Computed values

[DFT (PBEsol)] rhombohedral C2 Zr3 [R-3c, #167]: N(E) within ~0.2 eV of E_F = 0.568 states/eV per atom, arithmetic mean of the Voigt and Reuss shear moduli = 83.04 GPa, E_VRH = 216.7 GPa, elastic modulus C11 = 285.2 GPa, elastic modulus C12 = 158.7 GPa, elastic modulus C13 = 110.3 GPa